First-principles data

At the r2SCAN with a full core hole level, an O atom (neighbours Zn at 1.84 Å (which has 4 O), In at 2.09 Å (5 O), In at 2.14 Å (5 O); 2.79 Å from the defect) at an O vacancy (charge +2; the missing O was bonded to 1 Ga and 3 Zn; nearest metals Zn at 1.8 Å, Ga at 2.0 Å, Zn at 2.8 Å, Zn at 2.8 Å and In at 3.5 Å) in amorphous InGaZnO4 of low density (5.24 g/cm³) (1 eV broadening, energy scale calibrated to ZnO's measured peak) (remark: such values missed their lab check; a learned potential made the glass; includes a lasting rearrangement of the glass) shows an onset energy of the oxygen K-edge NEXAFS spectrum at the 0.25 Mb level of 531.51 eV, an intensity-weighted mean energy of the O K-edge absorption (528–548 eV) of 538.67 eV, an O K-edge XANES peak energy (peak 1 of 3) of 533.1 eV, an O K-edge NEXAFS peak energy (2nd peak out of 3) of 537.7 eV and an O K-edge absorption peak energy (3rd of 3 peaks) of 544.6 eV.
According to r2SCAN with a full core hole, an O atom (neighbours Ga at 1.81 Å (which has 5 O), Ga at 1.84 Å (4 O), Ga at 1.88 Å (5 O)) in amorphous Ga₂O₃ (a-Ga₂O₃) (defect-free, melt-quenched sample 1, broadened by 1 eV, energy scale aligned to the experimental peak of ZnO) (remark: such values missed their lab check; a learned potential made the glass) has an onset energy of the oxygen K-edge NEXAFS spectrum at the 0.25 Mb level of 533.45 eV, an intensity-weighted mean energy of the O K-edge absorption (528–548 eV) of 538.96 eV, an O K-edge XANES peak energy (peak 1 of 2) of 535.2 eV and an O K-edge NEXAFS peak energy (2nd peak out of 2) of 537.7 eV.